Calculated properties

Crystal & Case & Theory & Remark & Solution energy (taking up bixbyite Sc2O3 and giving off β-Ga2O3) [eV per Sc] & Absolute change in vacuum-level offset upon doping [eV] \\
\hline
unsupported (100) thin film of β-phase (C2/m) Ga$_{2}$O$_{3}$ with a thickness of 6 cation layers & Miller indices for a 12.2 × 3.0 × 5.8 Å cell, 2×1 supercell, unpassivated, 1 Sc_Ga per 35 Å² cell, dopants in the central layers & r2SCAN on r2SCAN+rVV10 geometries & not checked against measurements & 0.313 & 0.16 \\